Simulation summary

Pb2SiSe4 (P21/c), [001] axis strained uniaxially by +3% by DFT-r2SCAN => strain energy 1.587 meV per atom, σ (uniaxial, tension positive) 0.579 GPa